Calculated properties

| crystal | space group | system | theory | remark | surface energy [J/m2] |
|---|---|---|---|---|---|
| CoNiB2 | P21/m | (100) surface, 11.1 Å film | DFT (PBE) | doubtful: it includes the strain energy of another functional's geometry | 2.70 |